Simulation summary

Task: estimate the HSE06+D3 result for Cs1 Cu1 Li1 Na1 Te2 (P-4m2).
Answer: volume 25.7 Å³/atom

Task: estimate the hybrid DFT (HSE06) result for chalcopyrite ZnGeN2.
Answer: magnetic moment 0.00 μB/atom

Q: What does DFT (r2SCAN) give for Ni4 Pt2 V3 (Immm)?
A: The density is 11.65 g/cm³, the energy above competing phases is 59 meV/atom, the cohesive energy is 5.24 eV/atom and the states at Fermi level is 0.81 per eV per atom.

Q: What does DFT (r2SCAN) give for Rh4InSn3 (R3)?
A: The shear modulus is 54 GPa and the Young's modulus is 145 GPa.

Q: What does hybrid DFT (HSE06) give for S4 Si1 Zr1 (C2/m)?
A: The calculated least direct gap is 2.10 eV.

Task: estimate the hybrid DFT (HSE06) result for pyrochlore Sm2Ti2O7 (remark: 4f levels left out).
Answer: calculated least direct gap 4.49 eV
As measured, Sm2Ti2O7 (Fd-3m) has an optical gap of 3.8 eV (pyrochlore, powder, 298 K, direct, UV-visible absorption Tauc plot).

Task: estimate the DFT (PBEsol) result for Al1 Zn2 Zr1 (P4/mmm).
Answer: shear modulus 76 GPa and Young's modulus 186 GPa

Task: estimate the hybrid DFT (HSE06) result for Hf4 N3 Zn1 (P6_3/mmc).
Answer: calculated band gap 0.00 eV

Task: estimate the r²SCAN+rVV10 result for Ag1 As1 Sr2 Te1 (P6_3/mmc).
Answer: volume 29.2 Å³/atom

Task: estimate the DFT (r2SCAN) result for BaCaH4 (P21/c).
Answer: electronic permittivity by r2SCAN 4.06

Task: estimate the DFT (r2SCAN) result for Al1 Ge1 W1 (Fdd2).
Answer: bulk modulus 189 GPa

Q: What does DFT (r2SCAN) give for the (10-10) surface of Zr2VAl3 (P63/mmc)?
A: The work function is 3.72 eV.